Simulation summary

Ge11 Si2 Sn1 (R3m) (at 4 GPa) was studied in hybrid DFT (HSE06), where its theoretical bandgap equals 0.52 eV.
Within r²SCAN-L, Au4 Mg1 Sb2 (P4$_{2}$/mnm) is found to have a theoretical bandgap of 0.00 eV.
Au3Cd4 (I4/mmm) (on the lattice of Au3Ag4) was studied in DFT-PBEsol, where its theoretical bandgap equals 0.00 eV.
Within DFT (r2SCAN), Nb3Zr3VBi2 (P-62m) is found to have a theoretical bandgap of 0.00 eV.
MgYAu2 (P63/mmc) was studied in hybrid DFT (HSE06), where its theoretical bandgap equals 0.00 eV.
Cu4ZnCdGe2S2Se6 (Cm) (at 1.5 GPa) was studied in CAM-B3LYP, where its theoretical bandgap equals 3.78 eV.
Within hybrid DFT (HSE06), Co1 In1 (C2/m) is found to have a theoretical bandgap of 0.00 eV.
Mo2 V3 (R$\bar{3}$m) (-3% uniaxial strain along [11-20]) was studied in DFT (r2SCAN), where its theoretical bandgap equals 0.00 eV.